First-principles data

perovskite CaH$_{3}$Rb by DSH -> computed largest energy gap near the Fermi level 6.214 eV, computed highest occupied to lowest unoccupied eigenvalue gap 6.214 eV
monoclinic BaCO$_{3}$, point defect B$_{C}$, 1/8 substitution by GGA-PBEsol -> computed largest energy gap near the Fermi level 4.422 eV, computed highest occupied to lowest unoccupied eigenvalue gap 0.000 eV
monoclinic Hf$_{4}$SSe$_{7}$ (space group Pm, monoclinic), neutral point defect Hf$_{i}$, calculated in a cell of 24 atoms by HSE06+D3(BJ) -> computed largest energy gap near the Fermi level 0.287 eV, computed highest occupied to lowest unoccupied eigenvalue gap 0.000 eV
Rb2PtC4N4 (space group C2/c) by HSE -> computed largest energy gap near the Fermi level 3.818 eV, computed highest occupied to lowest unoccupied eigenvalue gap 3.818 eV